Simulation summary

* CuPt-ordered Ga0.5Al0.5As in #160: DFT-PBEsol conduction-band effective mass 0.06 m0
* zinc-blende AlP in #216: DFT-PBEsol conduction-band effective mass 0.31 m0
* Al3AsSb2 in #156, +3% [0001] uniaxial strain: DFT-PBEsol conduction-band effective mass 0.08 m0
* rock-salt CaSe: DFT-r2SCAN conduction-band effective mass 0.40 m0